DFT results

Ac2Lu2Te5S [Cm], -2.4% biaxial strain in the (010) plane; r2SCAN (remark: without LO-TO splitting); maximum zone-center phonon frequency (no LO-TO splitting): 214 1/cm
Ta2Si [I4/mcm], +2.4% biaxial strain in the (110) plane, other dimensions held; HSE06 (remark: without LO-TO splitting); maximum zone-center phonon frequency (no LO-TO splitting): 407 1/cm